Simulation summary

Compound & Case & Theory & Smallest-magnitude principal component of the carbon-13 HFC tensor [MHz] & ¹³C hyperfine tensor eigenvalue with the second-largest absolute value [MHz] & ¹³C hyperfine tensor eigenvalue with the largest absolute value [MHz] & Core spin-polarisation contribution to the ¹³C Fermi contact term [MHz] \\
\hline
4H-SiC & Cd replacing Si, 4H polytype, charge -1, spin 1/2, on the hexagonal site of Si, about C1 symmetry, nucleus: C with 4 Si at 1.87 to 1.89 Å, 2.87 Å from the atom with the most spin, mean of 2 alike & HSE06 hybrid DFT & 6.03 & 6.34 & 17.3 & -3.88 \\